First-principles data

Within DFT-HSE06, an O vacancy with added H and F near the interface of monoclinic HfO2(001) on amorphous SiO2 (0.2 Å from interface 1 in m-HfO₂) (remark: one site in one model; this method missed its lab check) is found to have a 0/-2 transition energy with respect to the valence-band top of monoclinic HfO₂ of 5.33 eV.